r²SCAN run on InGaZnO4 (space group No. 160), (0001) biaxial strain, ε = -1.5% (remark: doubtful) finished: direction-averaged hole mass m_h (harmonic mean) = 1.200 m₀
PBE+D3(BJ) run on Mg5Sn2O7 (space group No. 12), lattice fixed to that of Mg5Zn2O7 finished: direction-averaged hole mass m_h (harmonic mean) = 0.533 m₀
GGA-PBE run on ordered Ga0.5In1.5O3 (space group No. 146) (remark: doubtful) finished: direction-averaged hole mass m_h (harmonic mean) = 1.726 m₀
LDA run on CsAsBr4 (space group No. 65) (remark: doubtful) finished: direction-averaged hole mass m_h (harmonic mean) = 1.407 m₀